At the level of a mean-field microkinetic model on rev-vdW-DF2 (worse than guessing on published processes), thermal ALD of Mo on Mo(110) from MoCp2Cl2, then Si2H6 (doses: 10 Pa for 2 s then 100 Pa for 10 s, with 5 s purges) (remark: this model missed its lab check; the precursor already loosens a ligand as it lands; the model has no sink for the precursor's carbon, so any that stays limits growth; no growth of Mo, with solid SiC favoured; that may be false, as this functional puts deposition too far uphill) shows a net number of Mo atoms deposited per unit area per cycle at 200 °C of 0.00 atoms/nm², a net number of Mo atoms deposited per unit area per cycle at 300 °C of 0.00 atoms/nm² and a net number of Mo atoms deposited per unit area per cycle at 400 °C of 0.00 atoms/nm².